Crystal; Space group; Theory; Result
NbTiB3; Cmcm; r2SCAN; "shear modulus 235 GPa; Young's modulus 545 GPa"
wurtz-stannite ZnCu2SiS4; -; a photovoltaic cell's simulation (drift-diffusion, with HSE06's gap and AMSET on r2SCAN's bands); cell efficiency under the laser at 520 nm 0.00 %
AuTlS2; P4/mbm; r2SCAN; "shear modulus 12 GPa; Young's modulus 33 GPa"
gamma2-Al8Mn5; -; r2SCAN; volume 14.5 Å³/atom